First-principles data

compound  symmetry  method  remark  result
Pd2Au3Al2 intermetallic  C2/m  DFT-r2SCAN  -  magnitude of the Al quadrupole coupling constant 3.73 MHz; highest nuclear quadrupole resonance frequency of aluminum 1.03 MHz
LaY2Ag  P4/mmm  DFT-r2SCAN  metallic, and in good metals electrons carry most of the heat  K/μ 1.81; speed of sound (longitudinal) 3.56 km/s; shear sound velocity 2.01 km/s; average elastic wave velocity v_m 2.24 km/s; Debye temperature θ_D 215 K; κ_L,min 0.44 W/m-K